Simulation summary

Au<sub>4</sub>CaSb<sub>4</sub>Sr<sub>3</sub> (Fmm2)
functional: DFT-r2SCAN
remark: doubtful: the cell and its end members may not have kept one structure
SrAuSb–CaAuSb mixing energy (P-6m2 endmembers as reference): 4.945 meV atom⁻¹